{"compound": "GaAs (gallium(III) arsenide)", "space_group": "F-43m, cubic", "system": "As on Ga's site at the Ga core of the Frank partial of vacancy type, Burgers vector b = 1/3⟨111⟩, dislocation line ∥ ⟨110⟩, stacking fault plane (111), most stable core found, defect spacing along the line 16.0 Å", "method": "r²SCAN", "remark": "this method missed its lab check in Si", "binding energy to the dislocation (positive = attractive) at a Fermi level 0.09 eV above the VBM [eV]": 1.38, "binding energy to the dislocation (positive = attractive) at a Fermi level 0.85 eV above the VBM [eV]": 2.63}